Computed values

clean (100) facet of MgO, ordered monolayer of the thiol C18H38S (R-SH → RS* + H*, R = octadecyl, H* on a surface anion), coverage 4.55 molecules nm⁻², 2 per surface cell
functional: r2SCAN+rVV10 on rev-vdW-DF2 geometries
remark: this kind of calculation missed its lab check; such changes were mostly too negative; protons moved, so the layer isn't quite the equation's product
vacuum level shift ΔE_vac on coating, excluding band bending: 0.66 eV

zinc-blende GaAs [#216], Mg(Ga)–S(As), defect charge 0, point group C3v
functional: RPBE at r2SCAN's lattice
⟨d(S–Ga)⟩ (defect S, 3 neighbors, 64-site cell, 1 k-point): 2.446 angstrom
Mg-S bond distance at the defect in the 64-site cell with one k-point: 2.465 angstrom

nitrogen substituting for oxygen in amorphous indium zinc oxide with In:Zn = 1:2, on the oxygen site formerly bound to zinc at 2.00 and 2.09 Å and to indium at 2.08 and 2.09 Å
functional: r²SCAN
remark: a learned potential made the glass; not checked against measurements, and a related check on crystals missed; a single hole may be bound too weakly; one site in one model; may include the glass's own relaxation; includes a lasting rearrangement of the glass
charge-state transition level (+/0) under the CBM: -0.25 eV
charge-state transition level (+/0) referenced to the VBM: 1.24 eV

zirconium silicide ZrSi₂ [#63], point defect Arᵢ, lowest-energy site, relative to Ar gas
functional: r2SCAN+rVV10 on rescaled r2SCAN geometries
remark: not checked against measurements
dissolution energy neglecting zero-point vibrations: 8.08 eV
E_sol incl. r2SCAN ZPE: 8.12 eV